Within DFT-LDA, perovskite SrTiO3 with 1 Zn for Ti and 2 Nb for Ti in 8 formula units (lowest arrangement found, stress-free, space group P4, pseudocubic axes a ≤ b ≤ c) (remark: the same calculation in PBEsol on the r2SCAN+rVV10 structure missed its lab check; functionals give different space groups) is found to have an aa component of the electronic dielectric tensor of 5.84, a b-axis optical permittivity of 5.84 and an optical permittivity ε∞ along c of 5.75.
BaZrO₃ in its perovskite form ((001) epitaxial film at a biaxial misfit strain of -3%, I4/mcm phase, pseudocubic axes chosen so that a ≤ b) was studied in DFT (PBEsol) (remark: the same calculation in PBEsol on the r2SCAN+rVV10 structure missed its lab check), where its aa component of the electronic dielectric tensor equals 4.96, its b-axis optical permittivity equals 4.96 and its optical permittivity ε∞ along c equals 5.01.
a (110) superlattice of rutile TiO2 and ZrO2 (1 and 3 cation planes in turn, stress-free, space group Pm, the ideal rutile cell's axes a ≤ b) was studied in DFT-LDA (remark: the same calculation in PBEsol on the r2SCAN+rVV10 structure missed its lab check), where its aa component of the electronic dielectric tensor equals 5.24, its b-axis optical permittivity equals 5.24 and its optical permittivity ε∞ along c equals 5.82.
perovskite SrTiO₃ with 1 Ga and 1 Nb both substituting for Ti per 4 formula units (zero-stress geometry in P4, lowest-energy atomic arrangement found, axes chosen so that apc ≤ bpc ≤ cpc) was studied in DFT (PBEsol) (remark: the same calculation in PBEsol on the r2SCAN+rVV10 structure missed its lab check), where its aa component of the electronic dielectric tensor equals 5.52, its b-axis optical permittivity equals 5.52 and its optical permittivity ε∞ along c equals 5.50.
(Ca + F)-doped rutile TiO₂ (16-f.u. cell, 1 Ti replaced with Ca, 2 O replaced with F) (most stable ordering identified (P1), optimized at zero stress, undistorted rutile axes labeled so that a ≤ b) was studied in DFT-LDA (remark: the same calculation in PBEsol on the r2SCAN+rVV10 structure missed its lab check; the rutile cell can't hold a distortion that may lower it), where its aa component of the electronic dielectric tensor equals 6.73, its b-axis optical permittivity equals 6.69 and its optical permittivity ε∞ along c equals 7.77.
Within DFT-LDA, oxygen-deficient Al-doped rutile TiO₂ (2 Ti-site Al and 1 O vacancy in 16 f.u.) (lowest-energy ordering sampled, (101) thin film, 50% of the misfit with RuO₂ accommodated elastically, P1 structure, undistorted rutile axes) (remark: the same calculation in PBEsol on the r2SCAN+rVV10 structure missed its lab check; the rutile cell can't hold a distortion that may lower it; for one orientation of the dopants) is found to have an aa component of the electronic dielectric tensor of 6.34, a b-axis optical permittivity of 6.26 and an optical permittivity ε∞ along c of 7.71.
Within DFT-LDA, Ruddlesden-Popper Ca3Zr2O7 (stress-free, space group Cmc21, the ideal Ruddlesden-Popper cell's axes a ≤ b) (remark: the same calculation in PBEsol on the r2SCAN+rVV10 structure missed its lab check) is found to have an aa component of the electronic dielectric tensor of 4.42, a b-axis optical permittivity of 4.42 and an optical permittivity ε∞ along c of 4.31.
Within PBEsol on r2SCAN+rVV10 geometries, oxygen-deficient Al-doped rutile TiO₂ (2 Ti-site Al and 1 O vacancy in 8 f.u.) (lowest-energy arrangement considered, -1% biaxial epitaxial strain, (100) film, SG P1, axes as in ideal rutile) (remark: this method missed its lab check) is found to have an aa component of the electronic dielectric tensor of 5.62, a b-axis optical permittivity of 5.52 and an optical permittivity ε∞ along c of 6.51.